Within DFT (PBEsol), the band of the rock of CH3 bonded to Si (the 3rd highest in wavenumber of 4 such; one mode per cell) at the reacting site after the step O-H* + SiMe3Cl → O-SiMe2Cl* + CH4 on hydroxylated α-cristobalite SiO2(101) (single silanols, 4.9 OH/nm²) (1.6 nm² cell) (remark: not checked against measurements; the product may have lower forms) is found to have an integrated IR absorption intensity per cell, polarised along the surface normal of 6.9 km/mol.
Within DFT (PBEsol), the band of the Si-H stretch of SiH bonded to Ge (one mode per cell) at the reacting site after the step SiH2Cl* → SiH* + HCl(g) (at two bonded surface atoms (Ge-SiH2Cl and Ge-H)) on otherwise H-terminated Si(110) (1.3 nm² cell) (remark: not checked against measurements; the product may have lower forms) is found to have an integrated IR absorption intensity per cell, polarised along the surface normal of 4.9 km/mol.